Computed values

HSE06 on r²SCAN geometries gives a single Ag interstitial in amorphous SiO2 containing one OH group for every six Si atoms (charge 0, mean over cells) (remark: not checked against measurements; the glass is a bond-switching model; a lower path may be missing) an overall barrier to travel 10 Å from the most stable position of 1.06 eV.
RPBE predicts that cubic platinum dialuminide (space group Fm-3m) (fluorite-type structure, under a constant hydrostatic pressure of 8 GPa, in tension along [111], other stresses relaxed, stress and strain counted from the hydrostatic state) (remark: past the first instability in r2SCAN) has a σ_true (tension, ε = 10%) of 10.1 GPa, a σ_true (tension, ε = 12.5%) of 11.4 GPa, a σ_true (tension, ε = 15%) of 13.1 GPa, a σ_true (tension, ε = 17.5%) of 14.4 GPa, a σ_true (tension, ε = 20%) of 15.3 GPa and a σ_true (tension, ε = 22.5%) of 16.9 GPa.
r²SCAN ΔSCF on r²SCAN+rVV10 geometries predicts that a surface Hf atom (bonded to 3 O and 4 F, and to F of the adsorbate; 2.2 Å below the adsorbate-free surface's top heavy atom) beside intact adsorbed hexafluorobutadiene on fluorinated monoclinic HfO2(-111), with 18.3 F per nm² (coverage 0.76 per nm²) (remark: its lab check passed, but had no case like this; the surface is metastable, as it has a lower form; less sure for a transition metal in a compound) has a Hf 4f7/2 XPS shift due to initial-state effects, measured from the substrate's own peak of 0.77 eV.
collision-limit rate theory on PBE0-D3(BJ)//ωB97X-D3(BJ) gives the vapor-phase conversion of WH2(O)Cl2 and BH3 into WH3(O)Cl and BH2Cl by exchange of ligands (remark: not checked against measurements; no saddle was found, and the real rate may be far lower) a log10 of an upper bound on the high-pressure-limit rate coefficient in cm³ molecule⁻¹ s⁻¹ at 100 °C of -9.4, a log10 of an upper bound on the high-pressure-limit rate coefficient in cm³ molecule⁻¹ s⁻¹ at 200 °C of -9.3, a log10 of an upper bound on the high-pressure-limit rate coefficient in cm³ molecule⁻¹ s⁻¹ at 300 °C of -9.2 and a log10 of an upper bound on the high-pressure-limit rate coefficient in cm³ molecule⁻¹ s⁻¹ at 400 °C of -9.2.
LAK on r²SCAN geometries gives a Zn atom (bonded to 4 O; to 5 O without the defect; 2.28 Å from the defect) at an O vacancy holding one H (charge -1; as H on metal; the missing O was bonded to 1 Ga and 3 Zn; nearest metals Ga at 1.7 Å, Zn at 1.8 Å, Zn at 2.3 Å, Zn at 2.6 Å and Zn at 3.1 Å) in amorphous Ga-Zn oxide (Ga:Zn = 1:5) (remark: such values missed their lab check; a learned potential made the glass; it may ionize in a larger cell; metals trap two of the electrons, and in HSE06 such forms are almost never as stable as charge +1) a ⁶⁷Zn quadrupolar coupling constant C_Q of 23.2 MHz.
PBEsol ΔSCF on HSE06 geometries gives an O atom (bonded to 3 Al at 1.72 to 1.91 Å; 2.6 Å from the defect's centre; 5.3 Å into the amorphous Al2O3 from the interface) at an O vacancy (charge +2; 5.2 Å into the amorphous Al2O3 from the interface) in a stack of amorphous SiO2 with an amorphous Al2O3 overlayer (remark: atoms' shifts narrowly missed their lab check; one small model of the interface; includes a wider rearrangement of the stack) a ΔBE(O 1s) vs. the interior mean of defect-free amorphous Al2O3 of 0.60 eV, an initial-state part of ΔEB(O 1s) w.r.t. the mean EB of interior sites in amorphous Al2O3 with the defect absent of 0.55 eV and a final-state shift ΔEFS(O 1s) vs. the mean line inside a-Al2O3 without the defect of 0.05 eV.
r²SCAN+rVV10 predicts that the etch step (*NH)(*O)SiF2 + HF(g) + HF(g) → (*NH)SiF3 + *OH + HF(g) (HF breaking the Si-O back bond, with a second HF as the proton's relay; once the site has reacted with 1 HF) on a-Si2N2O slab carrying 1.7 NH2, 3.4 OH and 3.4 NH per nm² of surface (at the Si that starts bonded to F at 1.58, F at 1.60, O at 1.62 and N at 1.68 Å, whose 1.62 Å bond breaks, 1.18 nm² cell) (remark: not checked against measurements; a proton is already shared or passed in the adsorbed state; one patch of a glass that a learned potential made; one site of one small amorphous model; the surface is metastable, as it has a lower form) has a co-adsorption energy of the two reactant molecules (negative if bound) of -1.75 eV.
HSE06 hybrid DFT gives the Va_Sn–Nb_Sn center in rutile tin dioxide (space group P4_2/mnm) (charge -2, spin 1/2, about C1 symmetry, nucleus: Sn with 6 O at 1.94 to 2.10 Å, 4.73 Å from the atom with the most spin) (remark: the isotropic part lacks core polarization) a smallest-magnitude ¹¹⁹Sn A-tensor principal component of 11.0 MHz, a principal ¹¹⁹Sn hyperfine coupling constant of intermediate magnitude of 14.3 MHz and a largest-magnitude principal value of the ¹¹⁹Sn hyperfine tensor of 14.4 MHz.